Q: What does r²SCAN+rVV10 give for a surface Si atom (bonded to 3 N, and to Cl of the adsorbate; 0.3 Å above the adsorbate-free surface's top heavy atom; one of 2 alike) beside intact adsorbed BCl3 on β-Si$_{3}$N$_{4}$ (10$\bar{1}$0) surface without adsorbates (at a coverage of 0.76/nm²) (remark: at best metastable, as a reacted form is lower; a bond of the surface opens)?
A: The shortest Si–N bond is 1.64 Å, the Si-N bond length (max) is 1.78 Å and the Si–Cl bond length to the adsorbate is 2.20 Å.